Calculated properties

Compound, Space group, Functional, Elastic Debye temperature [K]
Al₆As₅P, #8, PET-OMAD-S (machine-learned potential), 382.4
Ag₄In₂Zn, #12, DFT (PBEsol), 218.6
Cl₆GeLiNaPb, #146, PET-OMAD-S (machine-learned potential), 152.9
BiCs₃CuRb₂Sb, #160, HSE06 hybrid DFT, 108.9
Au₂Cu₄Pt₃, #12, DFT (PBEsol), 262.7
Al₄FeOs, #26, PET-OMat-S (machine-learned potential), 447.4
K2HfH2F4, Amm2, SevenNet-l3i5 (machine-learned potential), 301.8
AgCaScSrTe₄, #10, PET-OMAD-S (machine-learned potential), 213.2
Au3O4, P21/c, DFT (PBEsol), 223.7
Y3ScAl2N6, C2/m, HSE06 hybrid DFT, 655.5
Pt2Al, Pnma, DFT (PBEsol), 283.2
H₅K₂N, #8, r2SCAN meta-GGA, 250.1
Sc3Bi2Te, C2/c, MACE-MPA-0 (machine-learned potential), 249.7
ordered In₀.₄Ga₀.₆P₀.₈As₀.₂, #8, PET-OMat-S (machine-learned potential), 335.3
ordered In₃Te₂Se₁.₅S₀.₅, #1, PET-OMat-S (machine-learned potential), 185.3
AsSc₄Te₄, #87, DFT (PBEsol), 283.9
Ge₃P₂Pd, #1, PET-MAD-S 1.6 (machine-learned potential), 372.4
Ag₃Al₂GaS₆, #157, vdW-DF3-opt2, 313.3
In₂Mg, #15, DFT (PBEsol), 187.3
Ni₃V, #59, DFT (PBEsol), 500.7
PdRhY₂, #139, r2SCAN meta-GGA, 263.6
Ba3CaTe4, Cmmm, PET-MAD-S 1.6 (machine-learned potential), 189.1
La5YIn6, Immm, DFT (PBEsol), 194.0
CuSSrTe₂Y, #63, PET-OMat-S+D3(BJ) (machine-learned potential), 270.0